amorphous SiO2 with an OH coverage of 4.1 nm⁻², etch step (*O)3Si(OH) + HF(g) → (*O)2SiF(OH) + *OH (HF breaking the Si-O back bond, with a neighbouring group of the surface as the proton's relay), at a site where one Si atom starts bonded to O at 1.60, O at 1.63, O at 1.64, O at 1.64 Å, 1.45 nm² cell by ωB97M-V//r2SCAN+rVV10 (remark: r2SCAN+rVV10 missed its lab check on barriers; a higher saddle may lie on the way; a lower path may exist; one patch of a glass that a learned potential made; one site of one small amorphous model; the saddle covers only a later part of the step; the surface is metastable, as it has a lower form) => reaction barrier with respect to the adsorbed reactant 2.41 eV, TS energy relative to separated reactants 1.82 eV
Si0.5Ge0.5(100) fully covered by OH–Si–Ge–H dimers, with the adsorbates on alternating sides of the row, etch step (*Ge)(*GeH)(*Si)Si(OH) + HCl(g) → (*Ge)(*GeH)SiCl(OH) + *SiH (HCl breaking the Si-Si back bond), at the Si that starts bonded to O at 1.66, Si at 2.36, Ge at 2.40 and Ge at 2.47 Å, whose 2.36 Å bond breaks, 1.22 nm² cell by RPBE//r2SCAN+rVV10 (remark: r2SCAN+rVV10 missed its lab check on barriers; a lower path may exist; one random arrangement of the alloy) => reaction barrier measured from the adsorbed initial state 1.59 eV, barrier height relative to the separated reactants 1.44 eV, reverse activation barrier 1.49 eV
H-covered Si(001)-2×1 with unrebonded SB steps, reaction Ge2H6(g) + H* → GeH3* + GeH4(g) (exchange with a surface group; the molecule's Ge atom gives one of its own H atoms to the leaving group, and takes the surface's) at a surface Si atom at a step's edge, 4.73 nm² cell by rev-vdW-DF2//r2SCAN+rVV10 (remark: not checked against measurements) => activation energy with respect to the adsorbed reactant 1.37 eV, transition state energy with respect to the isolated reactants 1.05 eV, reverse reaction barrier relative to the adsorbed product state 1.25 eV, effective energy barrier including the desorption step (largest climb from any state to any later state) 1.40 eV
amorphous HfO2 with 6.7 OH per nm², reaction PH2(tBu) → PH(tBu)* + H* (PH2(tBu) = (tert-butyl)phosphine), 1.19 nm² cell by ωB97M-V//r2SCAN+rVV10 (remark: r2SCAN+rVV10 missed its lab check on barriers; from a constrained structure, not a true saddle; one patch of a glass that a learned potential made) => energy barrier with respect to the adsorbed state 2.23 eV, TS energy relative to separated reactants 1.16 eV